Calculated properties

| Formula | Case | Theory | Remark | Work-function modification Δϕ due to the coating [eV] |
|---|---|---|---|---|
| bare Cu(111) | ordered monolayer of the phosphonic acid C12H11O3P (R-PO(OH)2 → RPO3H* + ½ H2, R = biphenyl-4-yl), 4.55 molecules per nm², 2 per cell | r2SCAN+rVV10 on rev-vdW-DF2 geometries | this kind of calculation missed its lab check; such changes were mostly too negative | -2.13 |
| pristine (110) facet of W | ordered monolayer of the thiol C11H24OS (R-SH → RS* + ½ H2, R = 11-hydroxyundecyl), 3.54 molecules per square nanometre, with 1 in the computational cell | rev-vdW-DF2 | this kind of calculation missed its lab check; such changes were mostly too negative | -2.62 |